Calculated properties

rSCAN gives a (11-20)-oriented surface of Ga₂NAs [P3m1] (7.3 Å film) a theoretical E_g (direct) of 0.762 eV.

PBEsol gives Mo₅Ti₂ [C2/m] a smallest interatomic separation of 2.672 Å.

SevenNet-l3i5 (machine-learned potential) gives the (11-20) surface of ScInO3 [R3c] (8.1 Å film) an E_surf of 1.24 J/m².

r2SCAN+rVV10 predicts that a sheet of SnZr₂HfS₈ [Cm] (1 layer) (remark: doubtful: it includes the strain energy of another functional's geometry) has a formation energy from the elements of -1.46 eV atom⁻¹.

Experimentally, NbN (phase not stated) has a work function of 3.92 eV. rev-vdW-DF2 predicts that a (10-10)-oriented surface of δ′-NbN [P6₃/mmc] (5.1 Å film) has a WF of 3.83 eV.

PBEsol gives the (010) surface of LuZr [Cm] (4.9 Å film) an E_surf of 1.50 J/m².

PBEsol gives a sheet of Sb2TeSe2 (remark: doubtful: the cell and its end members may not have kept one structure) a mixing enthalpy ΔH_mix with respect to Sb₂Se₃ and Sb₂Te₃ in the same 2D structure of 2.629 meV/atom.

TPSS gives a (10-10) film of GaN (about 8 Å thick) a theoretical bandgap energy of 1.69 eV.

As measured, TlI (Cmcm) has an electron affinity of 3 eV (p-type). r2SCAN+rVV10 gives a sheet of TlI [Cmcm] (1 layer) an electron affinity of 2.22 eV.

GFN1-xTB (tight binding) gives Al3As2P [Cc] a highest Γ-point phonon frequency of the simulation cell of 406.9 cm⁻¹ and an enthalpy of mixing ΔH_mix from the F-43m end members AlP and AlAs of -25.39 meV/atom.

PET-MAD-S 1.6 (machine-learned potential) gives a (110)-oriented surface of Re₂TaTi [Fm-3m] (4.5 Å film) an E_surf of 3.22 J/m².

PBEsol predicts that a neutral Co-on-Ru antisite in RuCo3Si4 [R3] (32-atom cell, from the pure elements) has an E_form of -0.21 eV.